DFT results

CaSc$_{2}$Po$_{4}$ [P2/m] was studied in r2SCAN+rVV10, where its conduction-band density-of-states effective mass equals 0.76 m_0, its N$_{C}$ (300 K) equals 1.7e+19 per cm³, its energy separation between the two lowest conduction bands equals 0.10 eV, its hole effective mass equals 0.29 m_0, its valence band DOS mass equals 0.44 m_0 and its valence-band effective DOS at room temperature equals 7.2e+18 per cm³.

Within r2SCAN+rVV10, CsRbP$_{3}$ [Fmmm] is found to have an average volume of cesium atoms by Bader partitioning of 41.0 Å^3, an average volume of rubidium atoms by Bader partitioning of 28.3 Å^3 and an average volume of phosphorus atoms by Bader partitioning of 31.4 Å^3.